DFT results

When Au (Fm-3m) (+1.5% biaxial strain in the (110) plane) is calculated with BLYP, the D(E) averaged from about 0.2 eV below to about 0.2 eV above E$_{F}$ is 0.293 states/eV per atom, the avg. Fermi velocity v$_{F}$ is 13.65 10⁵ m/s, the Drude plasma energy ħω_p averaged over directions is 8.572 eV, the orientationally averaged ρλ figure of merit is 9.194 10⁻¹⁶ Ω m² and the average in-plane normal stress (+ tensile, − compressive) is 1.528 GPa. Experiment gives unstrained Au (Fm-3m) a plasma energy of 9.02 eV (Drude fit to measurements, epsilon infinity taken as 1).
When Nb2TiC3 (P-3m1) is calculated with DFT (PBE), the D(E) averaged from about 0.2 eV below to about 0.2 eV above E$_{F}$ is 0.336 states/eV per atom.